DFT results

When an O vacancy with added F near the interface of Al2O3 on In0.5Ga0.5As(110) (0.3 Å into the amorphous Al2O3 from interface 1, the upper (110) face of In0.5Ga0.5As against Al2O3) is calculated with HSE (remark: one site in one model; shallow levels aren't counted), the stable charge state for EF from EV to EC in In0.5Ga0.5As is 1 e.